| crystal | space group | case | functional | remark | result |
|---|---|---|---|---|---|
| I-loss channel forming MoO₂⁻ in DEA to gaseous MoO₂I | - | - | PBE0-D3(BJ)//ωB97X-D3(BJ) | not checked against measurements | thermochemical threshold at 0 K 1.15 eV |
| interstitial oxygen in amorphous InGaZnO₄ | - | at a site where it rests at charge 0 as a peroxide ion, with O bonded to Ga at 1.95 Å, In at 2.29 Å, and O bonded to Ga at 1.90 Å, Zn at 1.97 Å, Fermi level at the conduction band minimum, against ½O2 | HISS | a learned potential made the glass; not checked against measurements, and a related check on crystals missed; a single hole may be bound too weakly; one site in one model | ΔEf (charge -1) 0.15 eV |
| a-Al₂O₃ (7.2 OH/nm²) | - | reaction [C2H5O]* + Mo(NtBu)2(NMe2)2 → NMe2* + [C2H5O]Mo(NtBu)2(NMe2) (Mo(NtBu)2(NMe2)2 = bis(tert-butylimido)bis(dimethylamido)molybdenum) at a full inhibitor layer of ethanol (bound by EtOH + OH* → C2H5O* + H2O; 5.4 per nm²), less one molecule per cell,, 10 Pa gas pressure, 1.11 nm² cell | transition-state theory on rev-vdW-DF2//r²SCAN+rVV10 | not checked against measurements; from a constrained structure, not a true saddle; one patch of a glass that a learned potential made; the constraint may raise the top; the slab has a lower form; with estimated vibrations | base-10 logarithm of the reactive sticking coefficient, 250 °C -22.3 |
| gas-phase protolysis Rh(Me-amd)(CO)2 + CH3OH → Rh(CH3O)(CO)2 + HMe-amd | - | HMe-amd: N,N'-dimethylacetamidine, Me-amd: N,N'-dimethylacetamidinate | ωB97M-V//ωB97X-D3(BJ) | this method missed its lab check on transition metals' reaction enthalpies | H(products) − H(reactants) at 298 K 125.2 kJ mol⁻¹; molar Gibbs energy change on reaction at 100 °C and a pressure of 1 bar 111.6 kJ mol⁻¹; molar Gibbs energy change on reaction at 200 °C and a pressure of 1 bar 107.5 kJ mol⁻¹; molar Gibbs energy change on reaction at 300 °C and a pressure of 1 bar 103.3 kJ mol⁻¹; molar Gibbs energy change on reaction at 400 °C and a pressure of 1 bar 99.0 kJ mol⁻¹ |
| gas-phase reaction Al(CH3CH(CH2)CH3)2(N(CH3)2) → Al(CH3CH(CH2)CH3)2 + N(CH3)2 | - | - | a collision-limit estimate on r²SCAN-D4//PBE0-D3(BJ) with Lindemann falloff | not checked against measurements | decadic logarithm of the maximum rate coefficient in s⁻¹ at 300 °C in 100 Pa of N₂ -13.6 |
| gas-phase YCl₂Br fragmenting into YClBr and atomic chlorine | - | - | B2GP-PLYP-D3(BJ)//ωB97X-D3(BJ) | not checked against measurements | 0 K bond dissociation energy 5.22 eV |
| gas-phase dissociative electron attachment e⁻ + ZnMe(hfac) → Zn(hfac)⁻ + CH3 | - | hfac: hexafluoroacetylacetonato | B2GP-PLYP-D3(BJ)//ωB97X-D3(BJ) | not checked against measurements | thermochemical threshold at 0 K 0.73 eV |
| polar Pca2₁ phase of HfO₂ with 12.5 cat.% Sm and compensating vacancies on 3.12% of O sites | - | zero stress, one Hf₂₈Sm₄O₆₂ SQS supercell, coherent switching, oxygen moving across the cation planes, Pbcm pathway | HSE06 on r²SCAN+rVV10 geometries | not checked against measurements | ferroelectric switching barrier 200.3 meV per formula unit |
| the reaction cyclo[C(CH3)N(CH3)SiHN(CH3)]* → cyclo[C(CH3)N(CH3)SiN(CH3)]* + H* on Ir(111) | - | - | RPBE//rev-vdW-DF2 | - | activation energy (Ea) relative to the adsorbed reactant state 1.17 eV |
| β-Si₃N₄(0001) surface with 6.0 NH₂ and 6.0 NH groups per nm² | - | Zn atom (bonded to 2 C, and to N of the surface) of intact adsorbed ZnEt2, surface coverage 0.67 nm⁻² | r²SCAN ΔSCF on r²SCAN+rVV10 geometries | not checked against measurements | core-level Zn 2p3/2 binding-energy shift (relative to Zn bonded to 2 C in gaseous ZnEt2) -3.03 eV; initial-state part of the Zn 2p3/2 shift (relative to Zn bonded to 2 C in gaseous ZnEt2) -1.88 eV; final-state (screening) part of the Zn 2p3/2 shift (relative to Zn bonded to 2 C in gaseous ZnEt2) -1.15 eV |
| amorphous GaZnO_x (Ga/Zn = 1/5) | - | O atom (of a hydroxyl; neighbours Zn at 1.98 Å (which has 4 O), Zn at 2.02 Å (4 O), Zn at 2.06 Å (4 O); H at 0.970 Å; 0.97 Å from the defect) at interstitial H (charge -1; as a hydroxyl; nearest metals Zn at 2.5 Å, Zn at 2.5 Å, Zn at 2.6 Å, Zn at 2.6 Å and Zn at 3.1 Å) | HSE06 ΔSCF on r²SCAN geometries | a learned potential made the glass; metals trap two of the electrons, and in HSE06 such forms are almost never as stable as charge +1; includes a lasting rearrangement of the glass; without the cell's charged background, about 0.2 eV higher per unit of positive charge | EB(O 1s) − ⟨EB(O 1s, defect-free film)⟩ 1.96 eV |
| gas-phase reaction NH3 + cyclo[OSiH2OSiH2] → NH2SiH2OSiH2OH | - | second reactant: a molecular model of a siloxane ring of two Si; surface modeled: silica | transition-state theory with Eckart tunneling on PBE0-D3(BJ)//ωB97X-D3(BJ) | not checked against measurements | log₁₀ of the rate coefficient in cm³ molecule⁻¹ s⁻¹ at 100 °C in the high-pressure limit -17.8; log₁₀ of the rate coefficient in cm³ molecule⁻¹ s⁻¹ at 200 °C in the high-pressure limit -16.7; log₁₀ of the rate coefficient in cm³ molecule⁻¹ s⁻¹ at 300 °C in the high-pressure limit -16.0; log₁₀ of the rate coefficient in cm³ molecule⁻¹ s⁻¹ at 400 °C in the high-pressure limit -15.5 |
| Mo_ad on free-standing ML 2H-WS₂ | - | - | HSE06 | the same atoms are lower as another defect; such sites, shapes and spins missed their lab check | out-of-plane height of Mo above the monolayer's outer atomic plane in the 0 charge state 2.11 Å; Bader charge on Mo (q = 0) 0.41 e; M_tot (spin only, q = -1) 3 Bohr magnetons; nearest-neighbor Mo–S distance in charge state -1 2.27 Å; out-of-plane height of Mo above the monolayer's outer atomic plane in the -1 charge state 1.22 Å; Bader charge on Mo (q = -1) 0.70 e |
| In-N cleavage by OH⁻(aq) in a model of InN in alkali (cluster: [In(OH)₃-NH₂]⁻) | - | with 3 extra water molecules treated explicitly, 1 mol L⁻¹ etchant, via hydrolysis | ωB97M-V/SMD//B3LYP-D4 | this method missed its lab check; continuum solvation is poor at so high a charge; includes the metal's uptake of water; the metal may hold too few waters | free energy of the pre-reaction complex with respect to the isolated reactants at 25 °C -34.7 kJ mol⁻¹; free energy barrier to In–N bond breaking measured from the isolated reactants at 25 °C -12.6 kJ mol⁻¹; G(product complex) − G(separated reactants) at 25 °C -24.9 kJ mol⁻¹ |
| pristine β-Ga₂O₃(010) | - | Mo atom (in ClMoO2; bonded to 2 O and Cl, and to 2 O of the surface) of the adsorbed product of the step MoO2Cl2 → MoO2Cl* + Cl*, surface coverage 0.73 nm⁻² | r²SCAN+rVV10 | the surface is metastable, as it has a lower form; the product may have lower forms | shortest Mo–O bond 1.67 Å; longest Mo–O bond 1.78 Å; bonded Mo–Cl distance 2.63 Å; shortest Mo(adsorbate)–O(surface) bond length 1.84 Å; d_max(Mo–O_surf) 1.94 Å; Δz above the uppermost heavy atom of the adsorbate-free surface 1.4 Å |
| non-defect Al-O bond near the interface of a-In₃GaZn₂O₈ covered by a-Al₂O₃ | - | 2.8 Å into the amorphous Al2O3 from interface 2, total charge 0, reaction: Al-O + H2O → Al-OH + H-O | RPBE | one path at one site in one model; the bonds that change differ from those named; may include a change elsewhere in the stack; not checked against measurements | energy of the reaction-path starting point relative to the neutral site and H₂O at infinite separation 0.85 eV; apparent reaction barrier measured from the isolated neutral site and gaseous H₂O 1.53 eV; energy change from the isolated neutral site and gaseous H₂O to the final state 1.35 eV |
| aqueous [Co(C₃H₄N₂)(H₂O)₅]³⁺ ion | - | octahedral, quintet, ligand bound by 1 ring N, protonated at ring N; ligand, in any protonation state: imidazole | B3LYP-D4/C-PCM with no outer waters | a ligand is largely a radical, so the oxidation state is only formal; a species may have a lower form | Co–N_ring bond distance 2.140 Å; r_min(Co–O_water) 2.109 Å; greatest cobalt–oxygen bond length to an aqua ligand 2.128 Å |
| a-HfO₂ (6.7 OH/nm²) | - | reaction O-H* + Hf(NEtMe)4 → O-Hf(NEtMe)3* + HNEtMe (Hf(NEtMe)4 = tetrakis(ethylmethylamido)hafnium) at a full inhibitor layer of acetic acid (bound by AcOH + OH* → C2H3O2* + H2O; 6.7 per nm²), less one molecule per cell,, lateral cell area: 1.19 nm² | optB88-vdW//r²SCAN+rVV10 | not checked against measurements; a surface atom is drawn up, over an unknown barrier; from a constrained structure, not a true saddle; one patch of a glass that a learned potential made; the true top may be higher | transition-state level, with the zero of energy at the separated reactants -0.26 eV; ΔETS = ETS(with inhibitor) − ETS(without inhibitor), best site on each surface 1.91 eV |
| wurtzite ZnO with Mg on 25% of the cation sites, with the dopants filling adjacent basal planes in turn | - | stress-free, Zn36Mg12O48 cell | LDA | not checked against measurements | electromechanical coupling coefficient k_t² 11.2 % |
| 4H-carborundum | - | defect pair of carbon-site fluorine and a fluorine interstitial defect, 4H polytype, charge +1, spin 1/2, on the quasi-cubic site of C, about C1 symmetry, nucleus: C with 4 Si at 1.88 to 1.89 Å, 6.52 Å from the atom with the most spin | HSE06 | probably depends on the cell's size | smallest-magnitude principal value of the ¹³C hyperfine tensor 16.5 MHz; A(¹³C) principal value (second largest in magnitude) 16.5 MHz; ¹³C hyperfine principal value Azz (largest in magnitude) 18.8 MHz; core contribution to A_iso(¹³C) -0.40 MHz |
| SiO₂(101) (α-cristobalite, 4.9 single silanols/nm²) | - | band of the C-C stretch of CH bonded to two C and Hf (mixed with the bend of CH bonded to two C and Hf; the highest in wavenumber of 3 such; 2 modes per cell) at the reacting site after the step O-H* + Hf(MeCp)2Me(OMe) → O-Hf(MeCp)2(OMe)* + CH4, lateral cell size 1.6 nm² | r²SCAN+rVV10 | not checked against measurements; the product may have lower forms | infrared intensity per cell for polarization perpendicular to the surface 1.5 km/mol |
| rutile germanium oxide | No. 136 | oxygen vacancy defect, ground-state configuration in each charge state | HSE06 | not checked against measurements | ΔE^f (q = 0, hydrostatic, ΔV/V0 = -1.5%) 42 meV; ΔE^f (q = 0, hydrostatic, ΔV/V0 = +1.5%) -59 meV; change in defect formation energy at -2% biaxial strain in the (001) plane for charge state 0 171 meV; change in defect formation energy at +2% biaxial strain in the (001) plane for charge state 0 -308 meV; formation energy relative to the unstrained crystal at -1% strain under [100] uniaxial stress, defect charge 0 33 meV; formation energy relative to the unstrained crystal at +1% strain under [100] uniaxial stress, defect charge 0 -39 meV |
| CH₂CNCH₂* → CH₂NCCH* + H* on Ni/Si-terminated NiSi(111) | - | - | r²SCAN+rVV10//rev-vdW-DF2 | the same calculation in rev-vdW-DF2 missed its lab check; the surface itself rearranges | activation energy (Ea) relative to the adsorbed reactant state 0.96 eV |
| rutile TiO2 with 2 Al for Ti and 1 O vacancy in 16 formula units | - | lowest arrangement found, (110) film at +1% biaxial strain, space group Cm, the ideal rutile cell's axes a ≤ b, single domain at 0 K and fixed strain | PBEsol | the same calculation in r2SCAN+rVV10 missed its lab check; the rutile cell can't hold a distortion that may lower it; for one orientation of the dopants; the cell is polar, so this may be a frozen ferroelectric's response; r2SCAN+rVV10 missed a lab check of how strain shifts anatase's soft mode; undoped rutile TiO2 comes out much too soft | electric-field-induced polarisation at 1 MV/cm along the softer of the two film-normal directions 6.22 μC/cm2; capacitive energy density at 1 MV/cm (E ⊥ film plane, softer bias direction) 3.09 J/cm³ |
| isolated slab with 8 metal-atom layers built from bulk ferroelectric Pca21 ZrO₂ in the (011) orientation | - | polar axis: c, adsorbates: none, face labels: as-cut polarization | r²SCAN+rVV10 | not checked against measurements; the film left that phase as it relaxed, and what it became depends on the search | cation interlayer distance d_7,8, counted from the positive polar face 1.133 Å |
| SiClI₂(ads) → SiClI(ads) + I(ads) on Ni-terminated δ-Ni₂Si(100) (axes b < a < c) | - | - | harmonic transition-state theory on rev-vdW-DF2 | this method missed its lab check on barriers; a bond is so stretched that an adsorbate may be little more than its pieces; the path may not begin at the reactant's pose; no saddle was found on the path | log₁₀ of the forward rate constant kf (s⁻¹) at 200 °C 12.3; log₁₀ of the forward rate constant kf (s⁻¹) at 300 °C 12.5; log₁₀ of the forward rate constant kf (s⁻¹) at 400 °C 12.7 |
| diamond cubic elemental silicon | No. 227 | indium–vacancy pair, charge -1, spin 1, about D3d symmetry, nucleus: In with 6 Si at 2.83 to 2.85 Å, part of the defect, 2.83 Å from the atom with the most spin | HSE06 | - | spin-up minus spin-down electron count in the atom's Voronoi cell -0.021 electrons; site-projected net spin of s character (PAW sphere) -0.032 electrons; net p-electron spin within the atom's projector augmented-wave sphere -0.061 electrons; d-orbital spin population in the atom's PAW sphere 0.091 electrons |
| a-SiO₂ (1 OH per 6 Si, Si₃₆O₇₅H₆ supercell) | - | reaction Si-O + HCl → Si-Cl + H-O of one molecule with one Si-O bond, attack on the Si of an SiO4 unit at one 1.61 Å bond chosen for a low saddle point, leaving O shared by 2 Si with a bridging angle of 140° | r²SCAN+rVV10 | this method missed its lab check on reaction energies; the glass is a bond-switching model | change in Gibbs free energy on reaction at 1 bar per gaseous species and 25 °C 0.89 eV; change in Gibbs free energy on reaction at 1 bar per gaseous species and 400 °C 1.44 eV; change in Gibbs free energy on reaction at 1 bar per gaseous species and 900 °C 2.14 eV |
| HCl on bare, buckled-dimer Si₀.₅Ge₀.₅(100) with p(2×2) periodicity | - | 0.82 intact molecules per nm² | RPBE-D3//r²SCAN+rVV10 | the same calculation in r2SCAN+rVV10 missed its lab check; one random arrangement of the alloy; at best metastable, as a reacted form is lower in r2SCAN+rVV10 | ΔE_ads (negative means binding) -0.27 eV |
| wurtzite AlN doped with 16.7% B on the cation sites | - | (0001) film, -1% epitaxial strain, one Al₄₀B₈N₄₈ SQS supercell | r²SCAN+rVV10 | - | ρ 3.377 g/cc; effective polar phonon frequency perpendicular to the c axis 687 cm^-1; c-axis effective polar phonon wavenumber 612 cm^-1 |
| SiO2 on Si(001) | - | Si atom (bonded to 4 O at 1.61 to 1.64 Å; 2.0 Å into the amorphous SiO2 from the interface) in a stack | HSE06 | one small model of the interface | IAO atomic charge of silicon in the electronic ground state 1.83 e |
| perovskite-phase SrTiO₃ with Ba occupying 1 of the Sr sites in 4 formula units | - | (001) film at -1% biaxial strain, space group Cmm2, pseudocubic axes a ≤ b | LDA | not checked against measurements; for one orientation of the dopants | lattice constant a 3.840 Å; lattice parameter b 3.840 Å; lattice parameter c 3.917 Å; formula-unit volume 57.78 Å³; average M–X–M angle between connected octahedra 174.8 deg |